formula & symmetry & case & method & remark & transition level above valence band (+2/0) [eV] & transition level below conduction band (+2/0) [eV] \\
\hline
YAG (YAG) & #230 & interstitial W (W_i) & DD-RSH-CAM & a lower state may be missing; spin-orbit coupling matters here, and is left out; less sure for a partly filled d or f shell; the host's gap may be too wide; this method missed its lab check & 6.35 & 1.73 \\